Computed values

monoclinic NaCaVF₅ [No. 12] was studied in r2SCAN+U, where its mass per unit volume equals 3.09 g/cc.
cubic TlSb [No. 216] was studied in r2SCAN meta-GGA, where its mass per unit volume equals 7.21 g/cc, its cohesive energy equals 2.23 eV/atom and its D(E_F) equals 0.07 per eV per atom.
Within rev-vdW-DF2, rhombohedral Sb₂TeSe₂ [No. 160] is found to have a mass per unit volume of 6.09 g/cc and an E_hull (compound itself excluded from the hull) of -4 meV atom⁻¹.
Zr3Fe4Ge4 [Immm] was studied in r2SCAN meta-GGA, where its mass per unit volume equals 7.58 g/cc, its E_hull (compound itself excluded from the hull) equals 36 meV atom⁻¹, its cohesive energy equals 5.14 eV/atom and its D(E_F) equals 0.49 per eV per atom.
Within r2SCAN meta-GGA, rhombohedral Mn₂TeSe [No. 166] is found to have a mass per unit volume of 5.91 g/cc and a cohesive energy of 3.50 eV/atom.
Within r2SCAN meta-GGA, rhombohedral Ra₂PaSbO₆ [No. 146] is found to have a mass per unit volume of 8.44 g/cc and a cohesive energy of 5.76 eV/atom.
Within DFT (PBE), CsKPb2F6 [Fm-3m] is found to have a mass per unit volume of 5.01 g/cc, an E_hull (compound itself excluded from the hull) of 45 meV atom⁻¹ and a cohesive energy of 3.91 eV/atom.
Ta2VC2 [R-3m] was studied in r2SCAN meta-GGA, where its mass per unit volume equals 12.22 g/cc, its E_hull (compound itself excluded from the hull) equals 66 meV atom⁻¹, its cohesive energy equals 7.79 eV/atom and its D(E_F) equals 0.32 per eV per atom.
Zr2TiI6 [P-1] was studied in r2SCAN+rVV10, where its mass per unit volume equals 5.43 g/cc, its E_hull (compound itself excluded from the hull) equals 77 meV atom⁻¹ and its cohesive energy equals 3.77 eV/atom.
orthorhombic BaPt₄Si [No. 63] was studied in r2SCAN meta-GGA, where its mass per unit volume equals 13.23 g/cc, its E_hull (compound itself excluded from the hull) equals 38 meV atom⁻¹, its cohesive energy equals 5.68 eV/atom and its D(E_F) equals 0.40 per eV per atom.
Within r2SCAN+U, K2CoFeO4 [P2221] is found to have a mass per unit volume of 3.49 g/cc and an E_hull (compound itself excluded from the hull) of 11 meV atom⁻¹.
monoclinic TiWCo₂Si₂ [No. 11] (spin polarisation off) was studied in r2SCAN meta-GGA, where its mass per unit volume equals 8.99 g/cc, its cohesive energy equals 5.80 eV/atom and its D(E_F) equals 0.44 per eV per atom.
Ge5As4 [C2/m] was studied in r2SCAN meta-GGA, where its mass per unit volume equals 4.04 g/cc and its cohesive energy equals 3.46 eV/atom.
orthorhombic Mn₄O₃F₅ [No. 44] was studied in r2SCAN meta-GGA, where its mass per unit volume equals 4.40 g/cc, its E_hull (compound itself excluded from the hull) equals 36 meV atom⁻¹, its cohesive energy equals 4.68 eV/atom and its D(E_F) equals 0.14 per eV per atom.
rhombohedral CsSnCl₃ [No. 161] was studied in r2SCAN+rVV10, where its mass per unit volume equals 3.54 g/cc, its E_hull (compound itself excluded from the hull) equals 12 meV atom⁻¹ and its cohesive energy equals 3.35 eV/atom. Experiment gives CsSnCl3 (monoclinic, P21/c) a density of 3.46 g/cm³ (single crystal, X-ray density).
tetragonal Rb₂CdF₄ [No. 139] was studied in r2SCAN meta-GGA, where its mass per unit volume equals 4.41 g/cc, its E_hull (compound itself excluded from the hull) equals -2 meV atom⁻¹ and its cohesive energy equals 3.63 eV/atom.
Within r2SCAN+rVV10, trigonal Tl₃LuNb₂O₈ [No. 164] is found to have a mass per unit volume of 7.51 g/cc, an E_hull (compound itself excluded from the hull) of 64 meV atom⁻¹ and a cohesive energy of 5.85 eV/atom.
monoclinic CsNaCdO₂ [No. 15] was studied in r2SCAN meta-GGA, where its mass per unit volume equals 5.27 g/cc, its E_hull (compound itself excluded from the hull) equals -29 meV atom⁻¹ and its cohesive energy equals 3.02 eV/atom.
Within r2SCAN meta-GGA, tetragonal CaFe₂Se₄ [No. 97] is found to have a mass per unit volume of 4.53 g/cc and a cohesive energy of 3.97 eV/atom.
Within DFT (PBE), cubic GaV₄S₈ [No. 216] is found to have a mass per unit volume of 3.82 g/cc, an E_hull (compound itself excluded from the hull) of -1 meV atom⁻¹, a cohesive energy of 4.67 eV/atom and a D(E_F) of 0.27 per eV per atom.
Cu2Sb-type MnAlGe [No. 129] was studied in r2SCAN meta-GGA, where its mass per unit volume equals 5.76 g/cc, its cohesive energy equals 3.76 eV/atom and its D(E_F) equals 0.306 per eV per atom. When it is measured, the density is 5.65 g/cm³ (tetragonal).
CsKTl2F6 [Fm-3m] was studied in r2SCAN meta-GGA, where its mass per unit volume equals 5.63 g/cc, its E_hull (compound itself excluded from the hull) equals 128 meV atom⁻¹, its cohesive energy equals 3.41 eV/atom and its D(E_F) equals 0.17 per eV per atom.
cubic TiMo [No. 221] was studied in DFT (PBE), where its mass per unit volume equals 7.53 g/cc, its cohesive energy equals 5.83 eV/atom and its D(E_F) equals 1.90 per eV per atom.
U2O3 [P-4m2] was studied in r2SCAN meta-GGA, where its mass per unit volume equals 11.98 g/cc and its cohesive energy equals 7.02 eV/atom.
orthorhombic MoCoSi [No. 63] was studied in DFT (PBE), where its mass per unit volume equals 8.27 g/cc, its E_hull (compound itself excluded from the hull) equals -52 meV atom⁻¹, its cohesive energy equals 5.78 eV/atom and its D(E_F) equals 0.68 per eV per atom.
rhombohedral Pb₂CdWO₆ [No. 146] was studied in r2SCAN meta-GGA, where its mass per unit volume equals 9.45 g/cc, its E_hull (compound itself excluded from the hull) equals 11 meV atom⁻¹ and its cohesive energy equals 4.91 eV/atom.
Within r2SCAN meta-GGA, hexagonal Er₅Ga₃ [No. 193] is found to have a mass per unit volume of 8.63 g/cc, an E_hull (compound itself excluded from the hull) of 31 meV atom⁻¹ and a D(E_F) of 0.92 per eV per atom.
Within r2SCAN+rVV10, tetragonal Rb₂TcI₆ [No. 87] is found to have a mass per unit volume of 4.82 g/cc, an E_hull (compound itself excluded from the hull) of -55 meV atom⁻¹ and a cohesive energy of 2.83 eV/atom.
Within r2SCAN+U, monoclinic Al₂VO₄(PO₄) [No. 5] is found to have a mass per unit volume of 2.26 g/cc and an E_hull (compound itself excluded from the hull) of 31 meV atom⁻¹.
Within r2SCAN+rVV10, FeSBr [Pmn21] is found to have a mass per unit volume of 3.75 g/cc, an E_hull (compound itself excluded from the hull) of 93 meV atom⁻¹ and a cohesive energy of 3.70 eV/atom.
Within r2SCAN meta-GGA, tetragonal BaIn₂Se₄ [No. 125] is found to have a mass per unit volume of 5.07 g/cc, an E_hull (compound itself excluded from the hull) of 18 meV atom⁻¹ and a cohesive energy of 3.67 eV/atom.
orthorhombic Y₁₂Cu₅Ga₂ [No. 44] was studied in r2SCAN meta-GGA, where its mass per unit volume equals 5.27 g/cc, its E_hull (compound itself excluded from the hull) equals 43 meV atom⁻¹, its cohesive energy equals 4.18 eV/atom and its D(E_F) equals 0.50 per eV per atom.